First-principles data

* La2RuPd [Fm-3m], (110) surface plane, 7.5-Å-thick slab: PBEsol D(E) averaged from about 0.2 eV below to about 0.2 eV above EF 0.839 states/eV per atom